DFT results

Task: estimate the r2SCAN result for Cl→Ir substitution (Cl in place of Ir) at the Σ3 (112)[1-10] symmetric tilt GB in CsCl-structure IrAl (replacing Ir at the most compressed boundary site, coverage of one solute atom per 0.88 nm²) (remark: not checked against measurements).
Answer: segregation energy relative to a substitutional site in bulk IrAl (negative = favorable segregation) -0.57 eV